chalcopyrite copper aluminum selenide was studied in an optimally tuned hybrid (PBE-based, with a spin-orbit correction), where its theoretical optimally tuned hybrid-functional separation between the lowest direct gap and the fundamental gap equals 0.00 eV.
CuPN2 (space group I-42d) was studied in an optimally tuned hybrid (PBE-based, with a spin-orbit correction), where its theoretical optimally tuned hybrid-functional separation between the lowest direct gap and the fundamental gap equals 0.33 eV.